Computed values

compound, system, functional, remark, "log10 of the prefactor in s⁻¹ (including the zero-point term, 25 °C)", "log10 of the rate constant in s⁻¹ (once the molecule is beside the bond, 400 °C)", "log10 of the rate per bond in s⁻¹ (in equilibrium with the gas at 1 bar, 400 °C)", "log10 of the prefactor in s⁻¹ (including the zero-point term, 400 °C)", "log10 of the rate constant in s⁻¹ (once the molecule is beside the bond, 900 °C)", "log10 of the rate per bond in s⁻¹ (in equilibrium with the gas at 1 bar, 900 °C)"
a-Si4O5N2, "reaction Si-O + HF → Si-F + H-O of one molecule with one Si-O bond, at one 1.64 Å bond picked for a low transition state, with the attacked Si bonded to 3 O and 1 N, and the leaving O to 2 Si at an angle of 94° to the bond", transition-state theory on r²SCAN+rVV10, not checked against measurements; a learned potential made the glass; no tunnelling or back reaction, 13.5, 7.9, 4.9, 12.7, 9.7, 5.3